compound & space group & case & theory & remark & result \\
\hline
hexagonal MoSeTe & P-6m2, #187 & (0001)-plane biaxial strain: +2.25%, cell clamped out of plane & DFT (LDA) & doubtful: the gap is so narrow that the bands may be inverted & mh* (harmonic average over directions) 0.730 m0 \\
Sn5Ge3O8 & Cm & - & DFT (LDA) & doubtful: the cell's symmetry or starting geometry may have kept it from a lower structure & mh* (harmonic average over directions) 1.096 m0 \\
trigonal Hf3S4Se2 & P3m1, #156 & - & LDA (VWN) & - & mh* (harmonic average over directions) 0.278 m0 \\
rhombohedral Y3InGaN5 & R3m, #160 & - & r2SCAN+rVV10 & - & mh* (harmonic average over directions) 0.676 m0 \\
monoclinic CaMnTe2 & C2/m, #12 & - & DFT-PBE & - & mh* (harmonic average over directions) 0.391 m0; maximum site-projected spin moment 4.258 μ_B \\
LaYBr3Cl3 & P-6 & +1.5% biaxial strain in the (0001) plane & DFT-PBE & doubtful & mh* (harmonic average over directions) 1.045 m0 \\
monoclinic RbSbO2 & C2/c, #15 & lattice fixed to that of CsSbO2 & DFT-PBE & doubtful & mh* (harmonic average over directions) 2.728 m0 \\
orthorhombic AlGaB2N4 & Amm2, #38 & -1% axial strain in the [001] direction & DFT-PBEsol & - & mh* (harmonic average over directions) 0.621 m0; strain energy per atom 1.072 meV atom⁻¹; axial stress under uniaxial loading (tensile positive) -4.029 GPa \\
rutile SnO2 & - & at a pressure of 4 GPa & DFT-PBEsol & - & mh* (harmonic average over directions) 1.352 m0 \\
Sc2InGaO6 & R3 & +3% uniaxial strain along [1-100] & DFT-PBEsol & doubtful & mh* (harmonic average over directions) 1.890 m0 \\
m-Li2ZrO3 & - & (001)-plane biaxial strain: +1.5% & DFT-PBE & doubtful & mh* (harmonic average over directions) 1.515 m0 \\
trigonal K2AuCl3 & P-3m1, #164 & - & DFT-PBEsol & doubtful & mh* (harmonic average over directions) 1.477 m0 \\
orthorhombic Hf2TiSnO8 & Immm, #71 & +0.75% axial strain in the [010] direction & DFT-PBEsol & - & mh* (harmonic average over directions) 1.872 m0; strain energy per atom 0.631 meV atom⁻¹; axial stress under uniaxial loading (tensile positive) 2.600 GPa \\
AlBN2 & P-4m2 & +2% biaxial strain in the (100) plane, other dimensions held & PBEsol+D3 & doubtful & mh* (harmonic average over directions) 0.725 m0 \\
trigonal PbHgSe2 & P3m1, #156 & - & rev-vdW-DF2 & - & mh* (harmonic average over directions) 0.566 m0 \\
monoclinic Y3Sc2Al3N8 & Cm, #8 & - & DFT-PBEsol & - & mh* (harmonic average over directions) 0.459 m0 \\
tetragonal MgCl2 & P4_2/mnm, #136 & (001)-plane biaxial strain: +1% & SCAN & - & mh* (harmonic average over directions) 1.496 m0; strain energy per atom 0.943 meV atom⁻¹; mean in-plane stress (negative in compression) 0.749 GPa \\
trigonal Pb8SSe4Te3 & P3m1, #156 & - & DFT-PBE & - & mh* (harmonic average over directions) 0.927 m0 \\
triclinic Hf4SO7 & P1, #1 & - & DFT-PBE & doubtful & mh* (harmonic average over directions) 1.652 m0 \\
orthorhombic Sr3AlAs3 & Cmce, #64 & -3% axial strain in the [100] direction & DFT-PBE & - & mh* (harmonic average over directions) 0.449 m0; strain energy per atom 5.838 meV atom⁻¹; axial stress under uniaxial loading (tensile positive) -2.164 GPa \\
Ga2Al3Sb5 & Cm & -4.5% biaxial strain in the (001) plane, other dimensions held & GLLB-SC & - & mh* (harmonic average over directions) 0.175 m0 \\
orthorhombic Li3Ag2F5 & Immm, #71 & (001)-plane biaxial strain: +0.8% & PBEsol+D3(BJ) & - & mh* (harmonic average over directions) 2.391 m0 \\
tetragonal Zn5S4Se & I-4m2, #119 & (001)-plane biaxial strain: +1.2% & optB88-vdW & - & mh* (harmonic average over directions) 0.347 m0; strain energy per atom 1.466 meV atom⁻¹; mean in-plane stress (negative in compression) 0.820 GPa \\
sulvanite Cu3NbS4 & P-43m & +1% uniaxial strain along [001] & DFT-PBEsol & - & mh* (harmonic average over directions) 0.757 m0; strain energy per atom 0.533 meV atom⁻¹; axial stress under uniaxial loading (tensile positive) 0.990 GPa \\